Calculations on Al5As2Sb3 (space group R-3m) (+2% uniaxial strain along [0001]) with PET-OMat-S (machine-learned potential) yield a volume per atom of 22 Å³ per atom. Calculations on SnPb2S3 (space group No. 71) (started as Immm) with GGA-PBEsol yield a bulk modulus K of 60 GPa. With r²SCAN, we obtain for RhPtNiGa (space group F-43m) (+2.25% biaxial strain in the (110) plane) an average DOS within approximately ±0.2 eV of the Fermi level of 0.813 states/eV per atom, a Fermi-surface average of vF of 2.196 10⁵ m/s, a degree of spin polarisation around EF of -77.51 %, a maximum spin magnetic moment on a single atom of 0.973 μ_B, a M_orb for the most magnetic atomic species of 0.060 μ_B and a strain energy per atom of 7.642 meV per atom. Calculations on Hf2TiSiO8 (space group P2/m) (at 9 GPa) with PET-MAD-S 1.6 (machine-learned potential) yield a volume per atom of 10 Å³ per atom. With PET-OMat-S (machine-learned potential), we obtain for Cd2Au (space group No. 71) (remark: without LO-TO splitting) a highest Γ-point phonon frequency of 138 cm-1. Calculations on AuCu5Co4Hf6 (space group No. 38) (at 12 GPa) with GGA-PBEsol yield an average DOS within approximately ±0.4 eV of the Fermi level of 0.706 states/eV per atom. With GGA-PBEsol, we obtain for Ni3Pt2Mn (space group No. 47) (at 12 GPa) a distance from nickel to the furthest atom in its first coordination sphere of 2.700 Å and a ΔV/V0 of -5.051 %. With BEEF-vdW, we obtain for Pt2PdNi4 (space group R3m) (no spin) an average DOS within approximately ±0.4 eV of the Fermi level of 2.091 states/eV per atom. With MACE-MPA-0 (machine-learned potential), we obtain for Ta4MoFe3 (space group I4/mmm) (remark: without LO-TO splitting) a highest Γ-point phonon frequency of 256 cm-1. Calculations on FeNaCs2F6 (space group No. 225) with r²SCAN (remark: doubtful: two programs disagree under PBEsol) yield a calculated band gap of 2.9 eV. With OFR2, we obtain for CuGeSbSe (space group No. 160) (remark: doubtful: it includes the strain energy of another functional's geometry) a ΔEf of -0.1 eV per atom. With CHGNet 0.3.0 (machine-learned potential), we obtain for Co3Rh (space group No. 187) (-0.5% uniaxial strain along [0001]) a strain energy per atom of 0.198 meV per atom and an applied uniaxial stress (σ > 0 for tension) of -1.089 GPa.